First-principles data

formula  symmetry  case  method  remark  result
KScIn2Br6  R3  -  HSE06  -  lowest optical phonon frequency at Γ (imaginary shown as negative) 34.68 cm⁻¹
Mg2SSe  I-42d  -2% biaxial strain in the (001) plane  PBE0  -  calculated direct gap Eg,dir 4.719 eV
orthorhombic CuSnS₂  Pmna  -  LDA  doubtful: it includes the strain energy of another functional's geometry  E_form -0.2 eV/atom
tetragonal RuTi₃  P4/mmm  -  r²SCAN  -  theoretical density 6.436 g/cm³; nearest-neighbor distance averaged over all atoms 2.694 Å; a-axis lattice constant 3.064 Å; unit cell dimension c 6.724 Å; average distance from the Ti site to the atoms in its nearest-neighbour shell 2.908 Å